Computed values

PBE+D3(BJ) predicts that Bi2O2BrCl (Imma, no. 74) has a highest zone-centre vibration of the computed cell of 481.6 cm⁻¹ and an energy of mixing from BiOBr and BiOCl in the P4/nmm structure of 5.079 meV/atom.
PBE+D3(BJ) predicts that a sheet of MoReS4 (C2/m) (1 layer) has a mean distance to the nearest neighbour of 2.391 Å, a height between the outermost atoms of 3.306 Å, a lattice constant a of 3.100 Å and a lattice constant b of 5.489 Å.
r2SCAN gives neutral zinc on the titanium site in Ti3Zn2O8 (R-3m, no. 166) (26-atom cell, from the pure elements) (remark: doubtful: it includes the strain energy of another functional's geometry) a formation energy of 8.7 eV.
r2SCAN predicts that a neutral nitrogen vacancy defect in anti-rutile Ti2N (24-atom cell) has a mean outward shift of the defect site's first shell of neighbours of 0.028 Å and a largest shift of a host atom of 0.065 Å.
PET-MAD-S 1.6 (machine-learned potential) gives ZnMgO2(010) (Cm, no. 8) (6.6 Å film) a surface energy of 1.4 J/m².
PBE gives a neutral osmium vacancy defect in filled skutterudite Os4EuSb12 (34-atom cell, from the pure elements) a formation energy of 0.9 eV.
PBE+D3(BJ) gives Si2GeN4 (P21/m) (remark: doubtful: it includes the strain energy of another functional's geometry) an energy of mixing from Si3N4 and Ge3N4 in the P63/m structure of 9.064 meV/atom.
PBE+D3(BJ) predicts that a 2D sheet of InTe (R3m, no. 160) (1 layer) has an ionization potential of 5.5 eV.
r2SCAN predicts that Cd substituting for Al in LaYAlGaO6 (R3) (1 in 4) (remark: doubtful: it includes the strain energy of another functional's geometry) has a substitution energy of 8.5 eV.
PBEsol gives the (10-10) surface of wurtzite SnC (P63mc) (9.2 Å film, hydrogen-capped) an ionization potential of 4.5 eV.
PBEsol gives a neutral scandium vacancy defect in Ag2ScLi2 (C2/m, no. 12) (30-atom cell, from the pure elements) a formation energy of 1.0 eV.
SevenNet-l3i5+D3(BJ) (machine-learned potential) gives SnSSe (Pm, no. 6) a volume of 24 Å³ per atom.
PBEsol gives gold replacing iridium in A15 IrMo3 (1 in 8) a lattice constant a of 4.949 Å, a mean distance from the doped site to its 12 nearest neighbours of 2.791 Å and a change in volume per atom of 0.432 %.
PBE predicts that InAlSc2O6 (Cm, no. 8) has a volume of 12 Å³ per atom.
PBE predicts that a neutral gallium vacancy defect (site 1 of 4) in AlGa4InSb6 (P3m1, no. 156) (36-atom cell) (remark: doubtful: the moment doesn't fit the electron count, so bands are partly filled on this k-mesh) has a net spin moment of the cell of 0.749 μB and a largest spin moment on one atom of 0.066 μB.
PBE predicts that Ni3FeB4(010) (Amm2, no. 38) (5.7 Å film) has a work function of 4.6 eV.
PBE predicts that NiRu(10-10) (R-3m, no. 166) (3.8 Å film) has a surface energy of 2.6 J/m².
PBE gives Ga5AsSb4(100) (Imm2, no. 44) (6.5 Å film) a surface energy of 0.5 J/m².
AM05 predicts that KLaTi2O6 (I-42m) (remark: doubtful) has a hole mass (harmonic mean over directions) of 1.212 m_e.
PBE predicts that RbCsH4P2O8 (Pm, no. 6) (remark: doubtful: the cell and its end members may not have kept one structure) has an energy of mixing from RbH2PO4 and CsH2PO4 in the P21/m structure of 1.778 meV/atom.
PET-MAD-S 1.6 (machine-learned potential) predicts that Li5Na (P-3m1, no. 164) has a formation energy of 0.0 eV per atom.
PBE predicts that a (100) slab of Al2GaAs3 (about 10 Å thick ({110} on the underlying cubic axes), with P for the outermost As) has an ionization potential of 5.3 eV.
PBE gives the (110) surface of zinc-blende AlAs (F-43m) (4.1 Å film) a theoretical band gap of 1.9 eV. Measurements on bulk AlAs (cubic, F-43m) find a band gap of 2.16 eV (indirect).
PET-MAD-S 1.6 (machine-learned potential) predicts that the (100) surface of Li2Mg (Cmcm) (7.3 Å film) has a surface energy of 0.6 J/m².
PET-OMat-S (machine-learned potential) gives a neutral copper interstitial in GaN (36-atom cell, Ga-rich) a formation energy of 4.6 eV.
HSE06@PBE gives SnMg2SiN4 (Ama2, no. 40) a theoretical widest gap near the Fermi level of 2.164 eV and a theoretical gap between filled and empty levels of 2.164 eV.
MACE-MPA-0+D3(BJ) (machine-learned potential) gives selenium replacing sulfur in MoSTe (P-3m1, no. 164) (1 in 8) a substitution energy of 0.3 eV.
HSE06@PBE gives a 2D sheet of In4Se3S (Pm, no. 6) (1 layer) a theoretical band gap of 2.4 eV.
LAK gives phosphorus replacing carbon in CSi7 (P-4m2, no. 115) (1 in 4) a density of states within about 0.4 eV of the Fermi level of 0.097 states/eV per atom.
rev-vdW-DF2 gives a 2D sheet of PbSe (Cmcm, no. 63) (3 layers) a cleavage energy of 0.4 J/m².
SevenNet-0 (machine-learned potential) gives Si3C2Sn (P3m1, no. 156) a formation energy of 0.5 eV per atom.
PBEsol predicts that a neutral Nb vacancy in Cu3NbSe2S2 (Cmm2) (32-atom cell) has a theoretical widest gap near the Fermi level of 0.910 eV and a theoretical gap between filled and empty levels of 0.000 eV.